First-principles data

ZnBePN3 (Cc); HSE; calculated band gap: 5.7 eV
K3Au3PbPo (R3m); HSE; calculated band gap: 0.7 eV
Sr3Mn4Si2As2 (I4/mmm); r²SCAN; calculated band gap: 0.0 eV
RbNaPdH2 (P4/nmm); HSE; calculated band gap: 0.9 eV
Y4As2Te3 (P-3m1); r²SCAN+rVV10; calculated band gap: 0.3 eV
VO2 (Pmn21); GGA-PBE; calculated band gap: 0.0 eV; vs expt.: VO2 (monoclinic): band gap 0.7 eV (semiconducting phase below 67 C)
NaCa7 (Fm-3m); r²SCAN; calculated band gap: 0.0 eV
KNaCuAs (Pmma); HSE; calculated band gap: 1.2 eV